Calculated properties

r2SCAN+rVV10 run on bare (0001)-oriented ruthenium surface, surface Ru atom (bonded to 9 Ru, and to Si and I of the adsorbate; 0.1 Å above the adsorbate-free surface's top heavy atom) beside reacted SiI4 (split into Si (on Ru) and 4 × I (on Ru)), coverage 0.99 per nm² (remark: other products may be lower) finished: min. Ru-Ru bond distance = 2.63 Å, max. Ru-Ru bond distance = 2.78 Å, interatomic distance of the Ru-Si bond (substrate to adsorbate) = 2.58 Å, interatomic distance of the Ru-I bond (substrate to adsorbate) = 2.73 Å